DFT results

Bi2Sb2Se3Te3 (space group P-1)
functional: LDA
theoretical E_gap (HOMO-LUMO): 0.000 eV